Computed values

We ran PBE+U on CrMgK<sub>2</sub>F<sub>6</sub> (P4/mmm, no. 123) and found that its theoretical band gap is 2.28 eV.